DFT results

Q: What does r²SCAN+rVV10 give for the (010) surface of Ba2SiTe4 (space group P2_1/m, monoclinic)?
A: The surface energy γ is 0.36 J m-2.

Q: What does r²SCAN+rVV10 give for ZnS (space group R3m)?
A: The enthalpy of formation is -0.97 eV atom⁻¹.
In experiments on ZnS (β, F-43m), the formation enthalpy is -203 kJ/mol.

Task: estimate the r²SCAN+rVV10 result for LaNiIn4 (space group Cmcm, orthorhombic).
Answer: enthalpy of formation -0.51 eV atom⁻¹

Q: What does DFT (r2SCAN) give for the (001) surface of Mg2TeO5 (space group Cmcm)?
A: The surface energy γ is 0.86 J m-2.

Q: What does r²SCANh, of the electrons alone, at long wavelengths give for wurtzite zinc monoxide?
A: The refractive index anisotropy (Δn) is 0.016 and the refractive index n is 1.978.
In experiments on ZnO (P63mc), the size of the birefringence is 0.016 (zincite, at 589 nm, uniaxial positive) and the refractive index is 2.013 (zincite, at 589 nm).

Task: estimate the DFT (r2SCAN) result for FeGa2Al6 (space group P-62m).
Answer: volume 15.4 A^3/atom

Q: What does r²SCAN, from the optical spectrum give for Heusler Pd2MnSb (space group Fm-3m, cubic)?
A: The ħω_p (Drude) is 5.24 eV.

Task: estimate the DFT (PBEsol) result for BiSb3Se6 (space group P21/m) (temperature: 300).
Answer: c-axis lattice thermal conductivity at 300 K (BTE, PBEsol) 0.27 W/(m·K)

Q: What does DFT (r2SCAN) give for CaMgF4 (space group P2_1/c, monoclinic)?
A: The density ρ is 3.15 g/cc, the signed distance to the hull of all other phases (positive above) is 25 meV/atom and the energy of cohesion is 5.23 eV atom⁻¹.

Task: estimate the DFT (r2SCAN) result for CaGe2O3 (space group Pnma, orthorhombic).
Answer: volume 15.1 A^3/atom

Task: estimate the r²SCAN+rVV10 result for Ba9Bi4H (space group I4/m).
Answer: enthalpy of formation -0.90 eV atom⁻¹

Task: estimate the r²SCAN+rVV10 result for the (210) surface of InSb2Te (space group P4/mmm, tetragonal).
Answer: surface energy γ 0.46 J m-2